Calculations on the gas-phase silylation Sc(Me-amd)Cp2 + SiH4 → Sc(SiH3)Cp2 + HMe-amd (HMe-amd: N,N'-dimethylacetamidine, Me-amd: N,N'-dimethylacetamidinate) with ωB97X-D3(BJ) yield a distance between the Sc and N atoms of the reacting bond in the first reactant of 2.18 Å, a first-reactant Mayer bond order for the Sc–N bond that undergoes reaction of 1.16, a Hirshfeld stockholder charge of the first reactant's scandium atom of 0.42 e, a length of the reacting H–Si bond in the second reactant of 1.48 Å and a MBO(H–Si) for the reacting bond in the second reactant of 0.96.